Computed values

According to r2SCAN+rVV10, Li₅Hf₃Se₈ [P4₃32, cubic] has a ΔHf of -1.5 eV per atom.
At the r2SCAN+rVV10 level, NdSb [P4/mmm, tetragonal] shows a ΔHf of -1.1 eV per atom. As measured, NdSb (NaCl type, Fm-3m) has a formation enthalpy of -58.8 kcal/mol, or -1.27 eV/atom.
According to r2SCAN+rVV10, RuO4 [P-43n] has a ΔHf of -0.7 eV per atom. In the lab, RuO4 (phase not stated) shows a formation enthalpy of -239.3 kJ/mol.
According to DFT-r2SCAN, Ti4Os3Be [P4/mmm] has a ΔHf of -0.7 eV per atom.
At the DFT-r2SCAN level, Ba₂Mg(BO₃)₂ [R-3m, rhombohedral] shows a ΔHf of -3.0 eV per atom.
At the DFT-r2SCAN level, Hf₃GeO₈ [I-42m, tetragonal] shows a ΔHf of -3.3 eV per atom.
According to DFT-r2SCAN, AgZn₃ [P-6m2, hexagonal] has a ΔHf of 0.0 eV per atom. Measurements on AgZn3 (P63/mmc) find a formation enthalpy of -21.8 kJ/mol (298 K).
According to DFT-r2SCAN, rhombohedral Y₂Fe₁₇ [R-3m, rhombohedral] has a ΔHf of 0.0 eV per atom.